First-principles data

Formula  Space group  Case  Method  ΔEf [eV/atom]  measured
lanthanum orthoborate  Pnma  -  r²SCAN+rVV10  -3.39  -
PtBaRaK  P3m1  -  GGA-PBEsol  -0.42  -
CaBeF4  I41/a  -  r²SCAN+rVV10  -3.94  -
Ba2FeSnO6  I4/mmm  -  r²SCAN+U  -2.32  -
SnP  I4mm  -  r²SCAN+rVV10  -0.05  -
copper(II) sulphide  R3̄m  -  r²SCAN  -0.29  CuS (hexagonal, P63/mmc): formation enthalpy -53 kJ/mol
Pd₂Ca₂H  I4/mmm  -  r²SCAN  -0.64  -
CsSnCl3  R3c  -  r²SCAN+rVV10  -1.71  -
Ni₂ZrSi₂  I4/mmm  -  r²SCAN  -0.84  -
iodine(V) fluoride  I4  -  vdW-DF-cx  -1.65  -
Ba2ThP2  P-3m1  -  r²SCAN+rVV10  -1.30  -
Zr₂ZnNaF₁₁  C2/m  -  r²SCAN  -3.64  -
AlScCu₂O₄  C2/m  -  HSE  -2.31  -
AuCu₂CsS₂  C2/m  -  r²SCAN+rVV10  -0.58  -
NiLaSi  Pnma  treated as non-magnetic  r²SCAN  -0.67  -
CdHfB  P3̄m1  -  r²SCAN  -0.56  -
PtLa₂CaGe₂  Pnma  -  r²SCAN  -1.00  -
tantalum diarsenide  C2/m  -  r²SCAN+rVV10  -0.57  -
Nb₂Na₂Rb₆O₉  P1̄  -  r²SCAN  -2.15  -
Ir₃Zr₅Si  P6₃/mcm  -  r²SCAN  -0.75  -
CuCaN  P4/mmm  -  r²SCAN  -0.57  -
BiNiTi  F4̄3m  -  r²SCAN+rVV10  -0.23  -
AgPdBa₂  Fm3̄m  -  r²SCAN  -0.38  -
Ir₃ZrB₄  P6₃/m  -  r²SCAN  -0.57  -